HfGeBr<sub>3</sub>Cl<sub>3</sub> in R3 by r²SCAN -> atomic volume 30 Å3/atom